GeCl3 (R-3) (3 GPa) was studied in LDA (VWN), where its calculated smallest direct gap equals 3.517 eV.
Within HSE06+D3(BJ), C4Cl4S3 (P-1) (3 GPa) is found to have a calculated smallest direct gap of 2.900 eV and a hole mass (harmonic mean over directions) of 3.461 m_e.